Calculated properties

tetragonal RhCuAg2 [P4/mmm] / PET-OMat-S (machine-learned potential) / K0 129 GPa
antifluorite Li2Se [Fm-3m], +1.6% uniaxial strain along [001] / DFT (PBEsol) / K0 34 GPa
rock-salt BaS, at 1 GPa / DFT (PBEsol) / K0 51 GPa; vs experimental value: BaS (Fm-3m) at ambient pressure: bulk modulus = 55.1 GPa (diamond-anvil powder XRD)
monoclinic Na3Y2LuS6 [C2/m] / PET-OMAD-S (machine-learned potential) / K0 45 GPa